{"compound": "MgZn2As2", "space_group": "P-3m1", "method": "B3LYP", "formation energy from the elements [eV per atom]": -0.42}
{"compound": "Li2TeCl6", "space_group": "P-31m, No. 162", "method": "HSE06 with spin-orbit coupling", "minimum direct gap minus fundamental gap from HSE06 with spin-orbit coupling [eV]": 0.00, "HSE06 band gap reduction due to spin-orbit coupling [eV]": 0.32}
{"compound": "Cs3ReN3", "space_group": "P21/c, No. 14", "method": "r²SCAN", "formation energy from the elements [eV per atom]": -0.43}
{"compound": "CS2", "space_group": "Cmce", "method": "HSE06", "computed electronic band gap [eV]": 3.85}
{"compound": "HgZn3Se4", "space_group": "Pmn21", "system": "(100) surface", "method": "r²SCAN", "γ_surf [J/m^2]": 0.30}
{"compound": "Ba3ScBi3", "space_group": "Cmce", "system": "Cr on Sc's site", "method": "the study of a defect (r2SCAN+rVV10, against HSE06's band edges)", "defect formation energy at mid-gap under the most favorable growth conditions [eV]": 1.19, "ΔHf of the defect at EF = E_VBM + Eg/2 on its energetically preferred site, in its most favorable growth limit [eV]": 1.19}
{"compound": "Pr6P5", "space_group": "C2/m, No. 12", "method": "r2SCAN+rVV10", "shear modulus [GPa]": 43, "Young modulus [GPa]": 107}
{"compound": "DyBiTe", "space_group": "P4/nmm, No. 129", "system": "neutral tellurium vacancy (V_Te), Te-rich chemical potentials", "method": "r2SCAN+rVV10", "defect formation energy [eV]": 2.84}
{"compound": "HfB (hafnium monoboride)", "space_group": "Cmcm, No. 63", "system": "(0 1 0) surface", "method": "r²SCAN", "γ_surf [J/m^2]": 1.92}
{"compound": "Ti4CN3", "space_group": "R-3m, No. 166", "system": "single vanadium impurity atom", "method": "r²SCAN", "solution energy of V relative to its pure element [eV]": -0.86, "dissolution energy of vanadium at saturation [eV]": 0.35, "volume change per V solute atom [Å3]": -1.9}
{"compound": "Y2CuTe", "space_group": "Cmcm, No. 63", "method": "r²SCAN", "density [g/cm^3]": 5.99, "energy above the convex hull of competing phases [meV per atom]": 47, "cohesive energy Ec [eV per atom]": 4.48, "D(EF) [per eV per atom]": 0.46}
{"compound": "La2PdCu5", "space_group": "Cmcm, No. 63", "method": "r²SCAN", "magnetization M [μ_B/atom]": 0.00}